Calculated properties

PBEsol predicts that the (100) surface of VCoNi2Si5 (space group Imm2) (7.6 Å film) has an E_surf of 1.86 J/m².
r²SCAN gives the (110) face of AlNiRuNb (space group F-43m, #216) (4.3 Å thick film) an E_surf of 2.07 J/m².